* Pb2ZrTiO6 (No. 160): DFT (PBE) total energy with respect to the Amm2 structure -1.78 meV/atom
* Sr2ZrTiO6 (No. 87): DFT (PBEsol) total energy with respect to the Amm2 structure -28.72 meV/atom
* rhombohedral BaTiO3: WC total energy with respect to the Amm2 structure -0.29 meV/atom
* BaSrZr2O6 (P4/mmm): MACE-MPA-0 (machine-learned potential) total energy with respect to the Amm2 structure 0.95 meV/atom